Q: What does optB88-vdW//r2SCAN+rVV10 give for the reaction HfCl4 → HfCl3* + Cl* at a full inhibitor layer of butylamine (bound by BuNH2 → C4H10N* + ½ H2; 6.1 per nm²), less one molecule per cell, on clean W(110) surface (1.48 nm² cell) (remark: not checked against measurements; from a constrained structure, not a true saddle; the inhibitors move aside, over an unknown barrier; the top may be a constrained point on the way into the layer)?
A: The transition-state energy (relative to the separated reactants) is 1.59 eV and the shift of the transition-state energy by the inhibitor (inhibited less uninhibited surface, each at its best site) is 4.04 eV.

Task: estimate the transition-state theory on ωB97M-V//r2SCAN+rVV10 result for the ligand transfer Cl* + HCOOH → HCOO* + HCl, which hands HCOO to a top Mg atom (originally bonded to 5 Cl) on MgCl<sub>2</sub>(10-14) (1.56 nm² cell) (remark: r2SCAN+rVV10 missed its lab check on barriers; a lower path may exist; the products lie above the transition state).
Answer: log10 of the rate of crossing the barrier in s⁻¹ (from the gas at 1 Torr, per free site, 150 °C) 4.8, log10 of the rate of crossing the barrier in s⁻¹ (from the gas at 1 Torr, per free site, 250 °C) 4.1, log10 of the rate of crossing the barrier in s⁻¹ (from the gas at 1 Torr, per free site, 350 °C) 3.6, log10 of the rate constant of crossing the barrier in s⁻¹ (from the adsorbed state, 150 °C) 4.8, log10 of the rate constant of crossing the barrier in s⁻¹ (from the adsorbed state, 250 °C) 6.3 and log10 of the rate constant of crossing the barrier in s⁻¹ (from the adsorbed state, 350 °C) 7.4

Task: estimate the r2SCAN ΔSCF on r2SCAN+rVV10 geometries result for a surface Mo atom (bonded to 2 O and 10 Mo, and to C of the adsorbate; 1.1 Å below the adsorbate-free surface's top heavy atom) beside reacted ZnEt2 (split into C2H5Zn (on Mo) and C2H5 (on Mo)) on p(2×1)-O/Mo(110) (0.5 ML, threefold hollow) (coverage 0.89 per nm²) (remark: its lab check passed, but had no case like this; other products may be lower).
Answer: core-level Mo 3d5/2 binding energy (from the Fermi level, calibrated to one measured line) 228.37 eV, core-level Mo 3d5/2 binding-energy shift (relative to the substrate's own line) 0.47 eV, initial-state part of the Mo 3d5/2 shift (relative to the substrate's own line) 0.54 eV and final-state (screening) part of the Mo 3d5/2 shift (relative to the substrate's own line) -0.07 eV

Task: estimate the r²SCAN result for hydrogen interstitial (H_i) in a-In-Ga-Zn-O with In:Ga:Zn = 1:3:2 (charge -1, as a hydroxyl whose O is bonded to Ga at 1.95 Å, In at 2.15 Å, with the next O 1.78 Å from H) (remark: a learned potential made the glass; this method's wavenumbers just missed their lab check).
Answer: harmonic O-H stretch wavenumber 3280 cm-1, O-H bond length 0.988 Å and Bader charge of H 0.61 e

Q: What does HSE06-D3(BJ)//r2SCAN+rVV10 give for the reaction SiHCl3 → SiHCl2* + Cl* (opening one of the surface's Si-Si bonds) on 2×1-reconstructed Si(100) with both atoms of each dimer terminated by one Cl apiece (1.18 nm² cell) (remark: r2SCAN+rVV10 missed its lab check on barriers; a higher saddle may lie on the way; an unconfirmed saddle)?
A: The activation barrier (from the adsorbed state) is 3.27 eV and the transition-state energy (relative to the separated reactants) is 2.94 eV.

Task: estimate the r2SCAN ΔSCF on r2SCAN+rVV10 geometries result for a surface Si atom (bonded to 3 Co, and to N of the adsorbate; 0.2 Å above the adsorbate-free surface's top heavy atom) beside intact adsorbed SiMe3(NMe2) on adsorbate-free (111) surface of CoSi<sub>2</sub> with Si/Co/Si as its top three atomic layers (coverage 0.91 per nm²) (remark: its lab check passed, but had no case like this).
Answer: core-level Si 2p3/2 binding energy (from the Fermi level, calibrated to one measured line) 99.30 eV, core-level Si 2p3/2 binding-energy shift (relative to the substrate's own line) -0.09 eV, initial-state part of the Si 2p3/2 shift (relative to the substrate's own line) 0.11 eV and final-state (screening) part of the Si 2p3/2 shift (relative to the substrate's own line) -0.20 eV

Q: What does r2SCAN+rVV10//rev-vdW-DF2 give for CH<sub>3</sub>CC* + O* -> CH<sub>2</sub>CC* + OH* on Co (0001) (remark: the same calculation in rev-vdW-DF2 missed its lab check)?
A: The activation barrier from the separately adsorbed reactants is 1.37 eV.

Task: estimate the HISS result for N-vacancy defect near the interface between Al<sub>2</sub>O<sub>3</sub> and GaN(0001) (3.5 Å into the GaN from interface 2, the N face, (000-1), of GaN against Al2O3, at a site bonded to 4 Ga, Fermi level at the VBM of GaN, against N2 molecules) (remark: one site in one model; not converged with the cell's size; not checked against measurements).
Answer: formation energy (charge +3) -1.35 eV